r2SCAN+rVV10 gives the (10-10) face of β-Si3N4, initially adsorbate-free, following HBr uptake of 3.0 molecules/nm² (1.32 nm² surface cell) (remark: a rebuilt layer, which a real surface needn't reach) a shift of the vacuum level from the unmodified surface (against the potential deep in the slab) of -0.49 eV.